DFT results

Q: What does r2SCAN meta-GGA give for Bi3SnTi3La (Fmmm)?
A: The heat of formation is -0.5 eV/atom.

Q: What does HSE06 hybrid DFT give for BaLi2I4 (I422)?
A: The calculated bandgap energy is 4.6 eV.

Task: estimate the DFT (PBEsol) result for Ca4P6N12Te (I-43m).
Answer: heat of formation -1.0 eV/atom

Q: What does HSE (33% exact exchange) defect energies in mass action give for a GaP–GaAs alloy (10% GaAs) with Be and Te doping concentrations of 10^19.6 and 10^19.5 cm⁻³, respectively, grown at 1000 °C with anion share 0.45?
A: The log10 p (cm^-3) is 18.91.